Computed values

triclinic P4SeO7 [P-1], at 6 GPa
functional: PET-OMAD-S+D3(BJ) (machine-learned potential)
cell volume per atom: 12 Å³ per atom

Cu2GaVS4 [I-4]
functional: LC-ωPBE
largest atomic spin magnetic moment: 1.890 μ_B

orthorhombic Ni3Co2 [Cmmm], on the lattice of Rh3Co2
functional: AM05
magnetic moment: 1.1 μ_B/atom

trigonal Ti3Ru2Cu [P-3m1]
functional: PBEsol
cell volume per atom: 14 Å³ per atom

Cr2FePt9 [P4/mmm]
functional: r2SCAN+rVV10
density of states within about 0.4 eV of the Fermi energy: 0.907 states/eV per atom
spin polarisation of the electronic states near the Fermi level: 37.62 %
largest atomic spin magnetic moment: 3.615 μ_B

Ta3Nb2CrC6 [P3m1]
functional: LDA
theoretical band gap: 0.0 eV

orthorhombic MnPdP [Pmmn], spins up-down-up-down
functional: MS-PBEl
largest atomic spin magnetic moment: 1.910 μ_B

tetragonal Ag2PbSiO4 [I-4], at 12 GPa
functional: HSE06
theoretical band gap: 2.4 eV

monoclinic MoV2Te4 [C2/m]
functional: r²SCAN
remark: doubtful
magnetic moment: 0.4 μ_B/atom

orthorhombic IrAlO4 [Pmmm], Pmmm order with 50% unlike pairs
functional: r²SCAN
enthalpy of formation: -1.8 eV per atom

monoclinic PdAgBr6 [C2/m]
functional: TASK
density of states within about 0.2 eV of the Fermi energy: 0.346 states/eV per atom

FePd4Au [Pmmm], spins 90° spiral
functional: PBEsol
largest atomic spin magnetic moment: 3.156 μ_B
ΔE vs. the FM-start solution: 70.19 meV per Fe atom

hexagonal La3RhZn3Sn2 [P-62m]
functional: PBEsol
density of states within about 0.2 eV of the Fermi energy: 0.380 states/eV per atom

zinc-blende cadmium sulphide [F-43m], +1.5% shear strain between [110] and [001]
functional: PBEsol
theoretical band gap: 1.0 eV
lab value: unstrained CdS (zincblende, F-43m): band gap 2.4 eV (300 K, direct)

triclinic CuAg3Hg2Si2S8 [P1]
functional: evGW0@r2SCAN
theoretical band gap: 1.3 eV

orthorhombic Sn4SSeTe2 [Cmmm], at 2 GPa
functional: PBEsol
theoretical band gap: 0.0 eV

CoNiCu [P3m1], at 12 GPa
functional: PBEsol
(V − V0)/V0: -5.019 %

monoclinic C2H6N4Se2 [P21/c], +0.5% biaxial strain in the (001) plane
functional: r2SCAN+D3(BJ)
distance from C to its farthest first-shell neighbor: 1.484 Å

trigonal Ba4TaNbO9 [P3c1]
functional: MACE-MPA-0 (machine-learned potential)
bulk modulus K: 66 GPa

cubic NiTaF6 [Fm-3m]
functional: PBEsol
magnetic moment: 0.1 μ_B/atom

cubic BZO, -3% biaxial strain in the (110) plane
functional: PBEsol
electron effective mass m*: 0.46 m₀

Si3O4 [Pbam]
functional: r2SCAN+rVV10
remark: doubtful: it includes the strain energy of another functional's geometry
enthalpy of formation: -2.1 eV per atom

Ba3Sc2HfO9 [P-3m1], +0.5% biaxial strain in the (0001) plane
functional: r²SCAN
unit cell dimension a: 5.939 Å
c: 7.221 Å
theoretical density: 6.205 g/cm3
mean nearest-neighbor separation: 2.253 Å
minimum distance from Sc to its nearest neighbors: 2.099 Å
distance from Sc to its farthest first-shell neighbor: 2.116 Å

monoclinic Cs4IrS4 [C2/m], +1.5% uniaxial strain along [100]
functional: HSE06
remark: not the ground state
magnetic moment: 0.3 μ_B/atom